DFT-r2SCAN gives BaI<sub>2</sub> (Fm-3m) a density of 4.51 g cm⁻³, a ΔE vs. competing phases of 10 meV/atom and an E<sub>coh</sub> per atom of 3.60 eV/atom. In experiments on BaI2 (Pnma), the density is 5.15 g/cm³ (printed as specific gravity) and the cohesive energy is 244.8 kcal/mol (298 K).

r2SCAN+rVV10 gives Ni<sub>4</sub>Co<sub>3</sub>V<sub>9</sub>B<sub>18</sub>N<sub>18</sub>Cl<sub>32</sub> (P3m1) a density of 2.96 g cm⁻³, a ΔE vs. competing phases of 25 meV/atom and an E<sub>coh</sub> per atom of 5.24 eV/atom.

DFT-r2SCAN predicts that orthorhombic OsB2 (Pmmn) has a density of 12.82 g cm⁻³, a ΔE vs. competing phases of -4 meV/atom, an E<sub>coh</sub> per atom of 7.07 eV/atom and a DOS(E<sub>F</sub>) of 0.18 per eV per atom. Measurements on it find a density of 12.828 g/cm³ (X-ray).

DFT-r2SCAN gives Co<sub>2</sub>Ni<sub>3</sub>In (R3m) a density of 9.04 g cm⁻³, a ΔE vs. competing phases of 217 meV/atom, an E<sub>coh</sub> per atom of 4.18 eV/atom and a DOS(E<sub>F</sub>) of 0.84 per eV per atom.

r2SCAN+U gives Cu<sub>3</sub>FeO<sub>6</sub> (Ibca) a density of 5.67 g cm⁻³ and a ΔE vs. competing phases of 154 meV/atom.

r2SCAN+rVV10 predicts that Y<sub>2</sub>PtP<sub>2</sub>S (C2/m) has a density of 5.55 g cm⁻³, a ΔE vs. competing phases of 251 meV/atom, an E<sub>coh</sub> per atom of 5.65 eV/atom and a DOS(E<sub>F</sub>) of 0.20 per eV per atom.

r2SCAN+rVV10 predicts that Mg<sub>5</sub>P<sub>2</sub>Te<sub>2</sub> (P-4m2) has a density of 3.03 g cm⁻³, a ΔE vs. competing phases of 67 meV/atom and an E<sub>coh</sub> per atom of 3.19 eV/atom.

r2SCAN+U gives Mg<sub>2</sub>FeRuO<sub>6</sub> (R3) a density of 4.89 g cm⁻³ and a ΔE vs. competing phases of 6 meV/atom.

DFT-r2SCAN predicts that Li<sub>4</sub>Rh<sub>2</sub>B (I4/mmm) has a density of 3.55 g cm⁻³, a ΔE vs. competing phases of 82 meV/atom, an E<sub>coh</sub> per atom of 3.56 eV/atom and a DOS(E<sub>F</sub>) of 0.37 per eV per atom.

r2SCAN+U gives AgNi3Fe2O4(BO3)2 (Pbam) a density of 5.40 g cm⁻³ and a ΔE vs. competing phases of 36 meV/atom.

r2SCAN+rVV10 predicts that FeSc<sub>2</sub>TaS<sub>6</sub> (C2/m) has a density of 4.14 g cm⁻³, a ΔE vs. competing phases of 54 meV/atom and an E<sub>coh</sub> per atom of 5.55 eV/atom.

r2SCAN+rVV10 gives CdMoTe<sub>2</sub> (R-3m) a density of 7.53 g cm⁻³, a ΔE vs. competing phases of 263 meV/atom, an E<sub>coh</sub> per atom of 3.21 eV/atom and a DOS(E<sub>F</sub>) of 0.13 per eV per atom.